Calculations on tricarbonyl(2,3-dimethylbutadiene)ruthenium adsorbed on amorphous HfO2 with 6.7 OH per nm² (adsorbed as the whole molecule, 0.84 per square nanometre) with rev-vdW-DF2//r2SCAN+rVV10 (remark: not checked against measurements; one small patch, and a learned potential made the glass) yield an E<sub>ad</sub> (negative values indicate attraction to the surface) of -0.86 eV.
With ωB97M-V//r2SCAN+rVV10, we obtain for CH4 adsorbed on fluorinated monoclinic ZrO2(-111), with 18.0 F per nm² (coverage 0.75 per nm², intact) (remark: not checked against measurements; the surface is metastable, as it has a lower form) an E<sub>ad</sub> (negative values indicate attraction to the surface) of -0.20 eV.